Computed values

Task: estimate the r2SCAN+U result for rhombohedral Mg₂MnHfO₆ (space group R3) (evaluated at temperature T = 600 K).
Answer: single-grain lattice thermal conductivity κl (a axis, 100 nm grain) 3.2 W/m-K, lattice thermal conductivity κL of an individual 100 nm crystallite along the b axis 3.2 W/m-K and lattice thermal conductivity along the c axis within a single 100 nm grain 3.1 W/m-K

Task: estimate the r2SCAN+rVV10 result for monoclinic As2Se3 (space group P21/c) (at 600 K).
Answer: 50% quantile of the κL-weighted phonon frequency distribution 36 cm⁻¹ and 90% quantile of the κL-weighted phonon frequency distribution 85 cm⁻¹

Q: What does HSE06 with spin–orbit coupling give for n-type carriers in monoclinic Ga₂Ti₂O₇ (space group P2₁/c)?
A: The peak relaxation-time-normalized power factor at 300 K is 13 ×10¹⁰ W/(m K² s), the peak relaxation-time-normalized power factor at 600 K is 18 ×10¹⁰ W/(m K² s) and the peak relaxation-time-normalized power factor at 900 K is 17 ×10¹⁰ W/(m K² s).

Q: What does r2SCAN with spin–orbit coupling give for orthorhombic Al₅P₃Se₃ (space group Pmm2)?
A: The undoped conductivity σ along lattice vector a divided by scattering time τ at 600 K is 5.8e-05 ×10¹⁸ per Ω m s, the undoped conductivity σ along lattice vector a divided by scattering time τ at 900 K is 0.0063 ×10¹⁸ per Ω m s, the undoped electrical conductivity over relaxation time along the b axis at 600 K is 2.5e-05 ×10¹⁸ per Ω m s, the undoped electrical conductivity over relaxation time along the b axis at 900 K is 0.0021 ×10¹⁸ per Ω m s, the undoped electrical conductivity over relaxation time along the c axis at 600 K is 3.3e-05 ×10¹⁸ per Ω m s and the undoped electrical conductivity over relaxation time along the c axis at 900 K is 0.0030 ×10¹⁸ per Ω m s.